Within GFN1-xTB (tight binding), NbMo3S8 (No. 25) (uniaxially strained by +4.5% along [001]) (remark: doubtful: it relaxed to a cell whose proportions differ from the given one's by over 8%) is found to have a volume per atom of 17.8 A^3/atom.
Within CHGNet 0.3.0 (machine-learned potential), TaW3C2 (No. 194) (pressure: 12 GPa) is found to have a volume per atom of 12.4 A^3/atom.
TaMo3As4 (No. 187) (uniaxially strained by +1% along [0001]) was studied in PBE, where its volume per atom equals 16.7 A^3/atom.
In3As2Sb (No. 119) was studied in r2SCAN, where its volume per atom equals 30.7 A^3/atom.